First-principles data

CuI (P-3m1), sheet, 3 layers by HISS+SOC → EA 2.38 eV; vs experiment: CuI (F-43m): electron affinity = 3 eV
YMoN3 (Ama2), (100) surface, 5.6 Å film by r2SCAN → EA 2.89 eV